DFT results

Q: What does r²SCAN ΔSCF on r²SCAN+rVV10 geometries give for a C atom (bonded to H and 2 C, and to Ni of the surface; one of 2 alike) of intact adsorbed pyridine on clean NiSi(010) surface (indexed in Pnma with b as the shortest axis) (surface concentration Γ = 0.89 nm⁻²) (remark: not checked against measurements; the thin slab distorts; the surface is metastable, as it has a lower form)?
A: The core-level C 1s binding-energy shift (relative to C bonded to H and 2 C in gaseous pyridine, a mean over 2 such atoms, after adding the adsorbate-free surface's work function) is -1.61 eV, the initial-state part of the C 1s shift (relative to C bonded to H and 2 C in gaseous pyridine, a mean over 2 such atoms, after adding the adsorbate-free surface's work function) is 1.24 eV and the final-state (screening) part of the C 1s shift (relative to C bonded to H and 2 C in gaseous pyridine, a mean over 2 such atoms, after adding the adsorbate-free surface's work function) is -2.85 eV.

Q: What does r²SCAN ΔSCF on HSE06 geometries give for a C atom (bonded to 1 C at 1.33 Å and 3 Si at 1.97 to 1.99 Å; bonded to the added C; 0.2 Å into the 4H-SiC from the interface) at interstitial C (charge 0; 1.0 Å into the amorphous SiO2 from the interface) in a stack of 4H-SiC(1-100) with an overlayer of SiO2 (remark: atoms' shifts narrowly missed their lab check; one small model of the interface; includes a wider rearrangement of the stack; atoms move off their sites)?
A: The C 1s chemical shift relative to the same atom in the absence of the defect is 0.83 eV.

Task: estimate the HSE06 ΔSCF on r²SCAN+rVV10 geometries result for a C atom (in C9H24HfN3; bonded to 3 H and N; C-N 1.48 Å; one of 2 alike) of the adsorbed product of the step Hf(NEtMe)4 → Hf(NEtMe)3* + NEtMe* on clean monoclinic HfO2(-111) surface (surface concentration Γ = 0.76 nm⁻²) (remark: not checked against measurements; the product may have lower forms).
Answer: core-level C 1s binding-energy shift relative to C bonded to 3 H and N in gaseous Hf(NEtMe)4, a mean over 4 such atoms -0.04 eV

Q: What does PBEsol ΔSCF on r²SCAN+rVV10 geometries give for a C atom (in C11H19O2Ti; bonded to 3 C and Ti; one of 5 alike) of the adsorbed product of the step O-Ti(C5Me5)(OMe)2* + H2O → O-Ti(C5Me5)(OH)(OMe)* + MeOH (earlier: Ti(C5Me5)(OMe)3 binds at O-H and loses OMe as MeOH) on anatase TiO2(001) hydroxylated to 4.7 terminal OH groups/nm² (surface concentration Γ = 0.78 nm⁻²) (remark: not checked against measurements; the real surface's full reconstruction is left out; the product may have lower forms)?
A: The core-level C 1s binding-energy shift (relative to C bonded to 3 C and Ti in gaseous Ti(C5Me5)(OMe)3) is 0.71 eV.

Q: What does r²SCAN ΔSCF on r²SCAN+rVV10 geometries give for a C atom (bonded to 3 H and N) of intact adsorbed MeNH2 on (0001) surface of ruthenium with every fcc hollow occupied by one hydrogen atom (surface concentration Γ = 0.99 nm⁻²) (remark: not checked against measurements)?
A: The core-level C 1s binding-energy shift (relative to C bonded to 3 H and N in gaseous MeNH2, after adding the adsorbate-free surface's work function) is -0.69 eV, the initial-state part of the C 1s shift (relative to C bonded to 3 H and N in gaseous MeNH2, after adding the adsorbate-free surface's work function) is 1.54 eV and the final-state (screening) part of the C 1s shift (relative to C bonded to 3 H and N in gaseous MeNH2, after adding the adsorbate-free surface's work function) is -2.23 eV.

Task: estimate the PBEsol ΔSCF on r²SCAN+rVV10 geometries result for a C atom (in a molecule with no bond to the surface; bonded to 3 H and Si; one of 3 alike) of intact adsorbed SiMe3(OEt) on Si(100)-2×1 surface saturated with H–Si–Si–OH dimers, all oriented the same way within a row (surface concentration Γ = 0.85 nm⁻²) (remark: not checked against measurements; the surface is metastable, as it has a lower form).
Answer: core-level C 1s binding-energy shift (relative to C bonded to 3 H and Si in gaseous SiMe3(OEt)) -0.28 eV

Q: What does PBEsol ΔSCF on r²SCAN+rVV10 geometries give for a C atom (in a molecule with no bond to the surface; bonded to 3 C and Ru; one of 3 alike) of intact adsorbed (2,4-dimethylpentadienyl)(ethylcyclopentadienyl)ruthenium on OH-terminated α-cristobalite SiO2(101) bearing 4.9 single Si–OH groups per square nanometer (surface concentration Γ = 0.61 nm⁻²) (remark: not checked against measurements)?
A: The core-level C 1s binding-energy shift (relative to C bonded to 3 C and Ru in gaseous Ru(EtCp)(dmpd), a mean over 3 such atoms) is 0.19 eV.

Q: What does r²SCAN ΔSCF on r²SCAN+rVV10 geometries give for a C atom (in C6H17N2OZr; bonded to 3 H and N; one of 2 alike) of the adsorbed product of the step O-Zr(NEtMe)3* + H2O → O-Zr(NEtMe)2(OH)* + HNEtMe (earlier: Zr(NEtMe)4 binds at O-H and loses NEtMe as HNEtMe) on hydroxylated monoclinic ZrO2(-111), with 4.5 bridging OH per nm² (coverage 0.75 per nm²) (remark: not checked against measurements; the product may have lower forms)?
A: The C 1s chemical shift relative to C bonded to 3 H and N in gaseous tetrakis(ethylmethylamido)zirconium, averaged over 4 such atoms is -0.61 eV, the initial-state part of the C 1s shift (relative to C bonded to 3 H and N in gaseous Zr(NEtMe)4, a mean over 4 such atoms) is 0.43 eV and the final-state (screening) part of the C 1s shift (relative to C bonded to 3 H and N in gaseous Zr(NEtMe)4, a mean over 4 such atoms) is -1.04 eV.

Task: estimate the r²SCAN ΔSCF on r²SCAN+rVV10 geometries result for a C atom (in CH3; bonded to 3 H, and to Ge of the surface) of reacted InMe3 (split into CH3In (on Ge and Si), CH3 (on Ge) and CH3 (on Si)) on pristine Si0.5Ge0.5(100) with buckled dimers in a p(2×2) arrangement (surface concentration Γ = 0.82 nm⁻²) (remark: not checked against measurements; one random arrangement of the alloy; other products may be lower).
Answer: C 1s core-level shift relative to C bonded to 3 H and In in gas-phase InMe3 -0.33 eV, initial-state contribution to the C 1s core-level binding-energy shift relative to C bonded to 3 H and In in gaseous InMe3 1.42 eV and final-state (screening) part of the C 1s shift relative to C bonded to 3 H and In in gaseous InMe3 -1.75 eV

Q: What does r²SCAN ΔSCF give for a complex of O substituting for C and H at an interstitial site in 4H-SiC (4H polytype, charge -1, on the C site with 4 Si at 1.89 Å, atom: C with 4 Si at 1.84 to 1.89 Å, 2.3 Å from the defect) (remark: such values missed their lab check)?
A: The C 1s XPS chemical shift vs. the equivalent site in the defect-free crystal is -0.69 eV, the ΔE_B(C 1s) relative to the perfect-crystal C site average is -0.71 eV, the C 1s initial-state CLS vs. the equivalent site in defect-free bulk is -0.65 eV and the screening contribution to the C 1s binding-energy shift with respect to the corresponding site in the pristine crystal is -0.04 eV.

Q: What does PBEsol ΔSCF on r²SCAN+rVV10 geometries give for a C atom (in C4H10AlO3; bonded to 2 H, O and C) of the adsorbed product of the step O-AlEt2* + O3 → O-AlEt(CH2CH2-OOOH)* (earlier: AlEt3 monomer binds at O-H and loses Et as C2H6) on hydroxylated α-Al2O3(0001) surface with 15.3 bridging OH groups per nm² (surface concentration Γ = 0.73 nm⁻²) (remark: not checked against measurements; the product may have lower forms)?
A: The ΔBE(C 1s) vs. C bonded to 3 H and C in AlEt3(g) is -0.02 eV.

Task: estimate the r²SCAN ΔSCF on r²SCAN+rVV10 geometries result for a C atom (in C5H7O2; bonded to 3 H and C; one of 2 alike) of reacted acetylacetone (enol) (split into C5H7O2 (on C) and H (on C)) on clean diamond C(100)(2×1), symmetric-dimer reconstruction (surface concentration Γ = 0.99 nm⁻²) (remark: not checked against measurements; other products may be lower).
Answer: core-level C 1s binding-energy shift relative to C bonded to 3 H and C in gaseous Hacac, a mean over 2 such atoms -0.94 eV, initial-state part of the C 1s shift (relative to C bonded to 3 H and C in gaseous Hacac, a mean over 2 such atoms) 0.59 eV and final-state (screening) part of the C 1s shift (relative to C bonded to 3 H and C in gaseous Hacac, a mean over 2 such atoms) -1.53 eV

Q: What does PBEsol ΔSCF on r²SCAN+rVV10 geometries give for a C atom (bonded to 3 C and Ru) of intact adsorbed Ru(EtCp)2 on distorted, bare (100) slab of cubic TaN (surface concentration Γ = 0.65 nm⁻²) (remark: not checked against measurements; the thin slab distorts; the surface is metastable, as it has a lower form; a lower magnetic state wasn't used; partly dissociated, with a bond stretched by over 18%; the slab is probably too thin, so it may be 0.4 eV off; a bond of the surface opens)?
A: The core-level C 1s binding-energy shift (relative to C bonded to 3 C and Ru in gaseous Ru(EtCp)2, after adding the adsorbate-free surface's work function) is -1.77 eV.

Task: estimate the HSE06 ΔSCF on r²SCAN+rVV10 geometries result for a C atom (bonded to 3 H and C) of intact adsorbed acetic acid on clean In2O3(111) (bixbyite, space group Ia-3) (surface concentration Γ = 0.56 nm⁻²) (remark: not checked against measurements; at best metastable, as a reacted form is lower).
Answer: C 1s core-level shift with respect to C bound to 3 H and another C in gaseous AcOH -2.50 eV

Task: estimate the PBEsol ΔSCF on r²SCAN+rVV10 geometries result for a C atom (bonded to 3 H and Si; one of 3 alike) of intact adsorbed trimethyl(pyrrolidino)silane on bare W(110) surface (surface concentration Γ = 0.88 nm⁻²) (remark: not checked against measurements).
Answer: core-level C 1s binding-energy shift (relative to C bonded to 3 H and Si in gaseous SiMe3(NC4H8), after adding the adsorbate-free surface's work function) -0.49 eV